{"compound": "Al2InSc2", "space_group": "P4/mbm, No. 127", "method": "r2SCAN, at 300 K with vibrations", "volume at 300 K with vibrations by r2SCAN [Å³ per atom]": 20.53}
{"compound": "α-Al11La3", "method": "r2SCAN, at 300 K with vibrations", "volume at 300 K with vibrations by r2SCAN [Å³ per atom]": 21.30}